Simulation summary

Y6InSe5 (C2/m) by r²SCAN+rVV10 -> C46 25.4 GPa
CuNi2IrO6 (R3) by r²SCAN+U -> C11 294 GPa, C12 151 GPa, C13 131 GPa, C33 260 GPa, C44 75.7 GPa, C14 10.1 GPa
AgS4 (C2/m) by r²SCAN+rVV10 -> C46 -0.5 GPa
V2W3Mo3 (Immm) by r2SCAN meta-GGA -> C44 147 GPa, C55 109 GPa, C66 90.0 GPa
PdAuZn (Cm) by r2SCAN meta-GGA -> C44 66.1 GPa, C55 38.7 GPa, C66 60.5 GPa, C15 9.2 GPa, C25 4.2 GPa, C35 -15.2 GPa
Sc2Ni3Al9 (C2/c) by r2SCAN meta-GGA -> C11 243 GPa, C12 73.6 GPa, C13 57.3 GPa, C22 246 GPa, C23 53.3 GPa, C33 225 GPa
La2AgAl3Ge4 (P-4m2) by r2SCAN meta-GGA -> C11 107 GPa, C12 64.9 GPa, C13 52.8 GPa, C33 139 GPa, C44 34.0 GPa, C66 6.8 GPa
Pt4Ga3Ge (Pm) by r2SCAN meta-GGA -> C46 -0.8 GPa
SrNbV2O8 (P-3m1) by r²SCAN+U -> C11 141 GPa, C12 83.4 GPa, C13 39.1 GPa, C33 109 GPa, C44 28.3 GPa, C14 11.8 GPa
TiCrMn (Imma) by r2SCAN meta-GGA -> C44 91.4 GPa, C55 63.7 GPa, C66 76.6 GPa
BaGeS3 (C2/m) by r²SCAN+rVV10 -> C11 38.6 GPa, C12 22.3 GPa, C13 31.5 GPa, C22 85.0 GPa, C23 30.1 GPa, C33 52.3 GPa
La4PN2 (Cmcm) by r2SCAN meta-GGA -> C44 35.8 GPa, C55 46.3 GPa, C66 49.0 GPa